Calculations on the aqueous equilibrium [Ti(OH)4(H2O)2] + C6H9N3O2 ⇌ [Ti(C6H8N3O2)(OH)3] + 3 H2O (ligand, in any protonation state: L-histidinate) with ωB97M-V/SMD//B3LYP-D4 with no outer waters (remark: not checked against measurements, and ωB97M-V/SMD's mean absolute error on binding constants is 8.1 log units) yield a logarithm of the equilibrium constant (log_10 K) at 25 °C of 13.3 and a Δ_rG° at 25 °C of -75.9 kJ mol⁻¹. With PBE0-D3(BJ)/SMD//B3LYP-D4 with no outer waters, we obtain for the formation of [TiO(C₂H₃O₂)₂(H₂O)₂] and H₂O from [Ti(C₂H₃O₂)(OH)₃(H₂O)] and C₂H₄O₂ in aqueous solution (ligand, in any protonation state: acetate) (remark: not checked against measurements, and ωB97M-V/SMD's mean absolute error on binding constants is 8.1 log units) a logarithm of the equilibrium constant (log_10 K) at 25 °C of 0.5. Calculations on the formation of [Zr(HPO₄)(OH)₂(H₂O)₃] and H₂O from [Zr(OH)₄(H₂O)₂] and H₃PO₄ in aqueous solution (ligand, in any protonation state: phosphate) with PBE0-D3(BJ)/SMD//B3LYP-D4 with 12 explicit outer waters (remark: not checked against measurements, and ωB97M-V/SMD's mean absolute error on binding constants is 1.8 log units) yield a logarithm of the equilibrium constant (log_10 K) at 25 °C of 7.7. With r2SCAN-D4/SMD//B3LYP-D4 with no outer waters and a literature proton hydration energy, we obtain for the aqueous equilibrium [WO2Cl(OH)2(H2O)]⁻ + Cl⁻ + H⁺ ⇌ [WO2Cl2(OH)(H2O)]⁻ + H2O (remark: not checked against measurements, and ωB97M-V/SMD's mean absolute error on binding constants is 8.1 log units) a logarithm of the equilibrium constant (log_10 K) at 25 °C of 4.7. With r2SCAN-D4/SMD//B3LYP-D4 with 12 explicit outer waters, we obtain for the aqueous equilibrium [SiO(OH)3]⁻ + C2H4O2 ⇌ [Si(C2H3O2)(OH)4]⁻ (ligand, in any protonation state: acetate) (remark: not checked against measurements, and ωB97M-V/SMD's mean absolute error on binding constants is 1.8 log units) a logarithm of the equilibrium constant (log_10 K) at 25 °C of -3.6. Calculations on the aqueous equilibrium [MoOCl(OH)2(H2O)2] + Cl⁻ + H⁺ ⇌ [MoOCl2(OH)(H2O)2] + H2O with LC-ωPBE-D3(BJ)/SMD//B3LYP-D4 with no outer waters and a literature proton hydration energy (remark: not checked against measurements, and ωB97M-V/SMD's mean absolute error on binding constants is 8.1 log units) yield a logarithm of the equilibrium constant (log_10 K) at 25 °C of 7.9. With ωB97M-V/SMD//B3LYP-D4 with 12 explicit outer waters, we obtain for the aqueous-phase ligand substitution step [TiO(H₂O)₅]²⁺ + NH₃ ⇄ [TiO(NH₃)(H₂O)₄]²⁺ + H₂O (remark: not checked against measurements, and ωB97M-V/SMD's mean absolute error on binding constants is 1.8 log units) a logarithm of the equilibrium constant (log_10 K) at 25 °C of 7.0 and a Δ_rG° at 25 °C of -40.2 kJ mol⁻¹. Calculations on the aqueous equilibrium [Ti(OH)4(H2O)2] + H3P2O7⁻ + H⁺ ⇌ [TiO(H2P2O7)(H2O)3] + 2 H2O (ligand, in any protonation state: pyrophosphate) with r2SCAN-D4/SMD//B3LYP-D4 with 12 explicit outer waters (remark: not checked against measurements, and ωB97M-V/SMD's mean absolute error on binding constants is 1.8 log units; a species often fell apart among outer waters) yield a logarithm of the equilibrium constant (log_10 K) at 25 °C of 7.8. With ωB97M-V/C-PCM//B3LYP-D4 with no outer waters, we obtain for the aqueous equilibrium [AsO2(OH)2]⁻ + C2H4O2 ⇌ [AsO2(C2H3O2)(OH)]⁻ + H2O (ligand, in any protonation state: acetate) (remark: not checked against measurements, and ωB97M-V/SMD's mean absolute error on binding constants is 8.1 log units) a logarithm of the equilibrium constant (log_10 K) at 25 °C of -3.3. Calculations on the formation of [NbOF(OH)₂(H₂O)₂] and H₂O from [NbO(OH)₃(H₂O)₂] and HF in aqueous solution with ωB97M-V/SMD//B3LYP-D4 with no outer waters (remark: not checked against measurements, and ωB97M-V/SMD's mean absolute error on binding constants is 8.1 log units) yield a logarithm of the equilibrium constant (log_10 K) at 25 °C of 9.9 and a Δ_rG° at 25 °C of -56.3 kJ mol⁻¹. Calculations on the reaction [Si(H₂SiO₄)(OH)₃]⁻ + H₄SiO₄ ⇌ [Si(H₂SiO₄)(H₃SiO₄)(OH)₂]⁻ + H₂O in aqueous solution (ligand, in any protonation state: silicate) with PBE0-D3(BJ)/SMD//B3LYP-D4 with no outer waters (remark: not checked against measurements, and ωB97M-V/SMD's mean absolute error on binding constants is 8.1 log units) yield a logarithm of the equilibrium constant (log_10 K) at 25 °C of 5.0. With ωB97M-V/C-PCM//B3LYP-D4 with no outer waters, we obtain for the formation of [RuF₃(OH)(H₂O)₂] and H₂O from [RuF₂(OH)₂(H₂O)₂] and HF in aqueous solution (remark: not checked against measurements, and ωB97M-V/SMD's mean absolute error on binding constants is 8.1 log units) a logarithm of the equilibrium constant (log_10 K) at 25 °C of 3.4.